Computed values

1. Ta2NbPt [Fm-3m]: rMS-RPBEl mean density of states in a window of roughly ±0.2 eV centred on E_F 0.952 states/eV per atom, avg. Fermi velocity v_F 3.515 10⁵ m/s
2. Sr2Sc2O5 [C2/m], external pressure of 10 GPa: HSE06 computed band gap E_g 4.87 eV
3. LiTiRhSi [F-43m]: GW (G0W0 from PBEsol) computed band gap E_g 1.45 eV
4. Ga3Al2BP6 [P3m1], keeping the Ga3Al2BAs6 lattice: evGW0@r2SCAN computed direct gap E_g,dir 1.383 eV
5. Ba2Au4ZnGaIn2 [C222]: HSE06 atomic volume 25.1 Å^3/atom
6. Zn2InSb2 [P-3m1]: r2SCAN+SOC atomic volume 25.0 Å^3/atom
7. Al3N2P [P3m1]: r2SCAN-L mean density of states in a window of roughly ±0.4 eV centred on E_F 0.036 states/eV per atom
8. MgSnPAs [I212121]: PBEsol (remark: without LO-TO splitting) top zone-centre optical mode 337 cm⁻¹
9. Li4CaBi2 [R-3m], keeping the Li4CaSb2 lattice: PBEsol (remark: without LO-TO splitting) top zone-centre optical mode 411 cm⁻¹
10. Na2BaP2 [I4/mmm]: PBEsol (remark: without LO-TO splitting) top zone-centre optical mode 399 cm⁻¹
11. PbGe2Si2 [Imm2]: r2SCAN-L mean density of states in a window of roughly ±0.2 eV centred on E_F 0.054 states/eV per atom
12. La4Se3SAt4 [Cm]: PET-MAD-S 1.6+D3(BJ) (machine-learned potential) (remark: without LO-TO splitting) top zone-centre optical mode 245 cm⁻¹